Calculated properties

When tetragonal TaNi<sub>9</sub>Si<sub>2</sub> (space group P4/mmm, tetragonal) is calculated with DFT (r2SCAN), the lattice parameter a is 3.541 angstrom and the lattice constant c is 10.48 angstrom.

When Zr on the Au site in cubic AuCu (space group Pm-3m, cubic) (1 out of 16) is calculated with DFT (r2SCAN), the lattice parameter a is 3.080 angstrom, the ⟨d<sub>NN</sub>⟩ (dopant site, 8-fold coordination) is 2.736 angstrom and the volume change per atom is 0.641 %.

When In on the Zn site (site 3 of 3) in rhombohedral ordered Mg<sub>0.25</sub>Zn<sub>0.75</sub>Se<sub>0.75</sub>Te<sub>0.25</sub> (space group R3m, rhombohedral) (1 out of 12) is calculated with DFT (r2SCAN), the lattice parameter a is 4.176 angstrom, the lattice constant c is 40.95 angstrom, the ⟨d<sub>NN</sub>⟩ (dopant site, 4-fold coordination) is 2.763 angstrom and the volume change per atom is 2.585 %.

When rhombohedral ordered In<sub>0.2</sub>Ga<sub>0.8</sub>P (space group R3m, rhombohedral) is calculated with DFT-PBEsol, the lattice parameter a is 3.905 angstrom and the lattice constant c is 48.00 angstrom.